gas-phase reaction CoCp(CO) + B(OH)(OSiH3)2 → CoH(OB(OSiH3)2)Cp(CO), second reactant: a molecular model of boron's hydroxyl; surface modeled: silica by ωB97X-D3(BJ) -> activation entropy at 298 K and 1 bar relative to the separated reactants on the singlet surface -198.9 J/(mol K), change in zero-point energy on going from the free reactants to the singlet transition state -5.3 kJ mol⁻¹
clean Ru(0001) surface, reaction RuO4 → RuO3* + O* at a full inhibitor layer of hexafluoroacetylacetone (enol) (bound by Hhfac → C5HO2F6* + ½ H2; 2.5 per nm²), less one molecule per cell,, 1.57 nm² surface unit cell by r²SCAN+rVV10 (remark: not checked against measurements; the inhibitors move aside, over an unknown barrier) -> energy of the adsorbed products relative to the separated reactants -5.17 eV
4H-SiC, Ir_i center, spin magnetic moments of 0 and 1 μB in charge states +1 and 0, respectively by DD-r²SCAN -> mass-weighted displacement ΔQ between charge states +1 and 0 3.32 amu^½ Å, ΔR_max between charge states +1 and 0 0.40 Å
InGaZnO4 (space group P2/m), (Ga_Zn + O_i) complex, no cation disorder, lowest-energy defect geometry at each charge by r2SCAN meta-GGA (remark: the pair may not be bound; not checked against measurements) -> V_rel (q = +1, E_F = VBM) 12.9 Å^3, relaxation volume in charge state +1 with the Fermi level at the conduction band minimum 16.1 Å^3, dΔE_f/dε for (001) in-plane biaxial strain (positive in tension), q = +1, ε_F = 0 at the VBM -17 meV/%, strain coefficient of the formation energy for uniaxial stress along [100], tension positive, charge state q = +1, E_F = VBM 11 meV/%